Calculated properties

## Pb$_2$Bi$_2$Se$_5$ (space group P$\bar{3}$m1)
rev-vdW-DF2 results
lattice parameter a: 4.246 Å
lattice parameter c: 16.76 Å
ρ: 7.787 g/cm3
⟨d$_{NN}$⟩: 2.980 Å
d$_{min}$(Pb–first shell): 3.056 Å
distance from Pb to its farthest first-shell neighbor: 3.067 Å
experimental value: a = 4.22, c = 16.42 Å (Pb2Bi2Se5 type)

## wurtzite InAs (space group P6$_3$mc)
LDA results
formation energy from the elements: -0.19 eV/atom
experimental value: InAs (F-43m): formation enthalpy = -13.5 kcal/mol, or -0.293 eV/atom (298 K)

## NaScHf$_2$O$_6$ (space group Pmm2), at 4.5 GPa
PBEsol results
lattice parameter a: 3.937 Å
b-axis length: 8.073 Å
lattice parameter c: 4.086 Å
ρ: 6.662 g/cm3
⟨d$_{NN}$⟩: 2.059 Å
distance from Hf to its farthest first-shell neighbor: 2.130 Å

## ordered Sn$_{0.3}$Si$_{0.7}$ (space group Imm2)
HSE06@PBE results
remark: doubtful: the step to a band edge, which was taken from another method's bands, may not hold here
calculated E$_g$^dir: 0.953 eV

## SnBiSbS$_4$ (space group R3m), on the lattice of SnBiSbSe4
rev-vdW-DF2 results
remark: doubtful
density of states N(E) averaged over approximately E$_F$ ± 0.2 eV: 0.123 states/eV per atom

## CdSiN$_2$ (space group R3m)
LDA results
average volume per atom: 11.9 Å³/atom

## Al4Hf3C6 (space group R-3m), -0.75% biaxial strain in the (0001) plane
PBEsol results
remark: doubtful: the k-mesh, or the interpolation on it, may be too coarse
density of states N(E) averaged over approximately E$_F$ ± 0.4 eV: 0.140 states/eV per atom

## Y$_4$AsO$_4$Cl (space group P2/m)
r2SCAN results
d$_{min}$(Y–first shell): 2.232 Å
distance from Y to its farthest first-shell neighbor: 2.350 Å

## TaSbV$_2$O$_{10}$ (space group P4)
PBEsol results
lattice parameter a: 6.734 Å
lattice parameter c: 3.915 Å
ρ: 5.281 g/cm3
⟨d$_{NN}$⟩: 1.764 Å
d$_{min}$(O–first shell): 1.708 Å
distance from O to its farthest first-shell neighbor: 2.070 Å

## Mg$_3$SnSi$_2$N$_6$ (space group P31m), +2% biaxial strain in the (11-20) plane
rSCAN results
calculated E$_g$: 0.58 eV

## ordered InSe$_{0.75}$S$_{0.25}$ (space group P3m1)
MACE-MPA-0+D3(BJ) (machine-learned potential) results
shear modulus (VRH average): 16.05 GPa
Young's modulus (Voigt–Reuss–Hill average): 41.29 GPa
second-order elastic constant C$_{11}$: 71.14 GPa
second-order elastic constant C$_{12}$: 27.38 GPa
second-order elastic constant C$_{13}$: 13.20 GPa
second-order elastic constant C$_{33}$: 48.99 GPa

## CsLiWO$_4$ (space group F$\bar{4}$3m)
AM05 results
lowest ω$_{opt}$(Γ) (< 0 if imaginary): -90.81 cm-1

## Pb4SSeTe2 (space group Pm)
HSE03 results
calculated E$_g$^dir: 0.921 eV

## Cu4AlVO6 (space group F222)
PBE results
ρ: 5.919 g/cm3
⟨d$_{NN}$⟩: 2.000 Å
lattice parameter a: 5.790 Å
b-axis length: 9.657 Å
lattice parameter c: 17.18 Å
⟨d$_{NN}$⟩ (Cu site, 6-fold coordination): 2.275 Å

## CoO (space group R3m), -3% biaxial strain in the (0001) plane
PBE+U results
net magnetic moment μ: 0.00 μB/atom

## ordered Hf$_{0.25}$Zr$_{0.75}$Se$_2$ (space group P$\bar{3}$m1), +0.8% biaxial strain in the (0001) plane
optB86b-vdW results
remark: doubtful: the gap is so narrow that the bands may be crossed or inverted
calculated E$_g$: 0.08 eV